Calculated properties

[HSE06+D3] orthorhombic BiCo2GaO5 (space group Pca21, #29): calculated band gap = 2.45 eV